First-principles data

HISS run on near-interface V_O at the 4H-SiC(1-100)/SiO2 interface, at a depth of 1.3 Å in amorphous SiO2 from interface 1, 2-fold coordinated by Si (remark: one site in one model; a metastable level in HSE06; its rebonding leaves an atom further out short of a bond; not converged with the cell's size; the same calculation in HSE06 missed its lab check) finished: (+2/+1) charge transition level above the VBM of 4H-SiC = 0.94 eV